Calculated properties

Formula	Case	Functional	Remark	Result
amorphous SiO2 with 4.1 OH per 100 Å² of surface	reaction [C2H3O2]* + Ru(C6H6)(chd) → [C2H3O2]Ru(C6H6)* + chd (Ru(C6H6)(chd) = (benzene)(1,3-cyclohexadiene)ruthenium) at a full inhibitor layer of acetic acid (bound by AcOH + OH* → C2H3O2* + H2O; 3.4 per nm²), 1.45 nm² supercell	HSE06-D3(BJ)//r2SCAN+rVV10	not checked against measurements; from a constrained structure, not a true saddle; one patch of a glass that a learned potential made; the products lie above the transition state; the slab has a lower form	apparent activation energy relative to the separated reactants 2.43 eV
clean W(110)	reaction [CHO2]* + Hf(NMe2)4 → NMe2* + [CHO2]Hf(NMe2)3* (Hf(NMe2)4 = tetrakis(dimethylamido)hafnium) at a full inhibitor layer of HCOOH (bound by HCOOH → CHO2* + ½ H2; 7.4 per nm²), 1.48 nm² supercell	r2SCAN+rVV10	not checked against measurements; from a constrained structure, not a true saddle	apparent activation energy relative to the separated reactants 3.92 eV; ETS − EIS, with the adsorbed state as initial state (IS) 5.14 eV
amorphous Al2O3 with 7.2 OH per nm²	reaction [C2H3O2]* + MoCp2H2 → H* + [C2H3O2]MoH(C5H5)2* (MoCp2H2 = bis(cyclopentadienyl)dihydridomolybdenum) at a full inhibitor layer of acetic acid (bound by AcOH + OH* → C2H3O2* + H2O; 5.4 per nm²), less one molecule per cell,, 1.11 nm² cell	r2SCAN+rVV10	not checked against measurements; from a constrained structure, not a true saddle; one patch of a glass that a learned potential made; the reference layer relaxed to a lower form; the slab has a lower form	apparent activation energy relative to the separated reactants 1.37 eV; ETS − EIS, with the adsorbed state as initial state (IS) 2.16 eV
clean Ru(0001)	reaction [C2F3O2]* + Ru(EtCp)2 → EtCp* + [C2F3O2]Ru(EtCp)* (Ru(EtCp)2 = bis(ethylcyclopentadienyl)ruthenium) at a full inhibitor layer of CF3COOH (bound by CF3COOH → C2O2F3* + ½ H2; 6.3 per nm²), less one molecule per cell,, 1.57 nm² supercell	rev-vdW-DF2//r2SCAN+rVV10	not checked against measurements; from a constrained structure, not a true saddle	apparent activation energy relative to the separated reactants 5.24 eV; ETS − EIS, with the adsorbed state as initial state (IS) 6.08 eV
amorphous Si3N4 with 4.3 NH2 and 4.3 NH per nm²	reaction N-H* + MoO2Br2 → N-MoO2Br* + HBr at a full inhibitor layer of acetic acid (bound by AcOH + NH2* → C2H3O2* + NH3; 4.3 per nm²), less one molecule per cell,, 1.16 nm² cell	optB88-vdW//r2SCAN+rVV10	not checked against measurements; its edge-sharing tetrahedra may be unusually reactive; one patch of a glass that a learned potential made; the slab has a lower form	apparent activation energy relative to the separated reactants -0.03 eV; ETS − EIS, with the adsorbed state as initial state (IS) 1.27 eV; increase in TS energy caused by the inhibitor, relative to the uninhibited surface, each at its best site 0.87 eV; adsorbed-product state energy with respect to the isolated reactants -0.35 eV; energy of the separated products relative to the separated reactants -0.01 eV